Simulation summary

DFT (r2SCAN) predicts that Cu2GeTeSe2 (Imm2) has a DOS at EF with SOC of 0.03 per eV per atom.
DFT (r2SCAN) gives trigonal Nb₂W₄Mo₃ intermetallic (P3̄m1) a DOS at EF with SOC of 0.42 per eV per atom.